Computed values

Formula & Symmetry & Method & Remark & Result \\
\hline
NaBaOH & P4/nmm & DFT-HSE06 & doubtful: it includes the strain energy of another functional's geometry & formation enthalpy -1.36 eV/atom \\
intermetallic Zr$_2$Rh$_2$GaAl & P-6m2 & DFT-PBEsol & - & electronic density of states near the Fermi level (within about 0.2 eV) 0.586 states/eV per atom; Hill-averaged shear modulus G$_H$ 58.11 GPa; Hill-averaged Young's modulus 155.6 GPa; elastic stiffness constant C$_{11}$ 280.8 GPa; elastic stiffness constant C$_{12}$ 142.2 GPa; elastic stiffness constant C$_{13}$ 106.0 GPa \\